Calculated properties

freestanding ZrO2 membrane with (-111) faces and 8 cation layers, derived from the monoclinic P21/c polymorph, bare | r²SCAN on r²SCAN+rVV10 geometries (remark: not checked against measurements) | surface energy per unit area (mean of both faces): 1.14 J m⁻² | energy measured from that of the bulk P21/c monoclinic structure: 196.9 meV per cation | vacuum-level difference ΔE_vac between the two sides (absolute value): 0.00 eV
Pca2_1 Hf0.5Zr0.5O2 (110) slab in vacuum (8 cation layers), polar axis c, Hf and Zr in alternate planes, with 1 × (O replaced by NH) on each face per 37 Å² cell | LDA on r²SCAN+rVV10 geometries (remark: not checked against measurements) | surface energy per unit area (mean of both faces, relative to the crystal and free NH3 and H2O at 0 K): 2.24 J m⁻² | excess energy over the bulk monoclinic (P21/c) polymorph and free NH3 and H2O molecules at 0 K: 688.1 meV per cation | polymorph energy of the bulk from which the slab was cut, measured from the monoclinic (P21/c) bulk: 43.9 meV per cation | ΔE_rxn of the bare slab with NH3, evolving H2O, per O exchanged for NH (negative if exothermic): 1.054 eV